Calculations on CaLa2Se3 in P-3m1 with PET-OMat-S (machine-learned potential) yield a ΔHf of -1.99 eV atom⁻¹.
With HSE06, we obtain for MoRh2Zn in P4/mmm an electronic density of states near the Fermi level (within about 0.2 eV) of 0.464 states/eV per atom, an average band velocity magnitude at EF of 6.766 10⁵ m/s, a GH of 117.5 GPa, a modulus of elasticity (Hill average) of 301.9 GPa, an elastic stiffness constant C11 of 426.9 GPa and an elastic stiffness constant C12 of 121.1 GPa.
Calculations on PbBi2TiO6 in R3 with r2SCAN (remark: without LO-TO splitting) yield a highest optical phonon frequency at Γ of 619 1/cm.
Calculations on LiAg2NbS4 in P-42m with PET-OMat-S (machine-learned potential) yield a ΔHf of -0.73 eV atom⁻¹.
With r2SCAN, we obtain for Nb4TaCN4 in P-6m2 a ΔHf of -1.14 eV atom⁻¹.
Calculations on CdPb2HgSTe3 in Pm with r2SCAN-L (remark: doubtful: the cell and its end members may not have kept one structure) yield a ΔH_mix relative to Cd3HgSTe3 (Pm) and Pb3HgSTe3 (Pm) of 27.18 meV per atom.
With PBEsol, we obtain for Pb5CdSe3Te3 in P3m1 (remark: without LO-TO splitting) a highest optical phonon frequency at Γ of 139 1/cm.
Calculations on AgHg2AlTe4 in I-42m (1.5 GPa) with r2SCAN (remark: without LO-TO splitting) yield a highest optical phonon frequency at Γ of 308 1/cm.